Calculated properties

1. molybdite (MoO3), substitutional boron on the molybdenum site: r²SCAN+rVV10 Bader charge of the B atom in charge state +2 2.44 e, Bader charge of the B atom in charge state +1 2.43 e, Bader charge of the B atom in charge state 0 2.43 e, Bader charge of the B atom in charge state -1 2.42 e, Bader charge of the B atom in charge state -3 2.34 e
2. triclinic Ge4SeS3 (space group P-1, No. 2), substitutional boron on the sulfur site, ordered-alloy cell, site 2i, Ge coordination number 3, mean interatomic distance to these Ge atoms 2.43 Å: r²SCAN+rVV10 (remark: this charge state isn't settled) Bader charge of the B atom in charge state +3 0.47 e, Bader charge of the B atom in charge state +1 0.06 e, Bader charge of the B atom in charge state -1 -0.59 e, Bader charge of the B atom in charge state -3 -0.74 e
3. cristobalite-like GeSe2 (space group I-42d), B on Se's site: r²SCAN+rVV10 Bader charge of the B atom in charge state -2 0.34 e
4. cubic Mg3CdTe4 (space group P-43m, No. 215), boron interstitial, ordered alloy: r²SCAN+rVV10 Bader charge of the B atom in charge state +3 0.10 e, Bader charge of the B atom in charge state +1 -0.05 e, Bader charge of the B atom in charge state 0 -0.43 e, Bader charge of the B atom in charge state -1 -0.82 e